When W5Mo3 (P4/mmm) is calculated with r2SCAN, the interband imaginary permittivity ε″ at 0.5 eV is 23, the interband imaginary permittivity ε″ at 0.75 eV is 24, the interband imaginary permittivity ε″ at 1 eV is 21, the interband imaginary permittivity ε″ at 1.25 eV is 18, the interband imaginary permittivity ε″ at 1.5 eV is 19 and the interband imaginary permittivity ε″ at 2 eV is 28.
We ran r2SCAN on K2Zn5As4 (Cmcm, no. 63) and found that its electron effective mass m_e* along the a direction is 0.14 m0, its conduction-band effective mass along c is 0.15 m0 and its effective electron mass in the b direction is 0.23 m0.
We ran r²SCAN+rVV10 on Y4GeBiTe2 (P2/m, no. 10) and found that its R at λ = 450 nm is 32 %, its R at λ = 550 nm is 38 %, its R at λ = 633 nm is 38 % and its R at λ = 650 nm is 38 %.
When MoPt2GeSi2 (Pmc21) is calculated with HSE06, the calculated band gap E_g is 0.00 eV.
We ran r²SCAN+rVV10 on Tl2GeSe2S (C2/m, no. 12) and found that its energy separation ΔE to the next valence band is 0.04 eV.
When thorium nitride fluoride (ThNF) (R-3m, no. 166) is calculated with r2SCAN, the magnitude of e²qQ/h at the N site is 0.091 MHz, the highest N NQR frequency is 0.068 MHz, the main component V_zz of the EFG tensor at F is 1.25 ×10²¹ V/m² and the EFG asymmetry parameter η at the F site is 0.00.
We ran r²SCAN+rVV10 on lucabindiite (KAs4O6Cl) and found that its Pugh ratio (K/G) is 2.64, its longitudinal speed of sound is 4.42 km/s, its transverse speed of sound is 2.22 km/s, its mean sound velocity v_m is 2.49 km/s, its T_Debye is 287 K and its minimum lattice thermal conductivity is 0.74 W/m-K.
When AgAu4Zn2Al (R-3m, no. 166) is calculated with r2SCAN, the average imaginary part of the interband relative permittivity (800–2500 nm) is 21.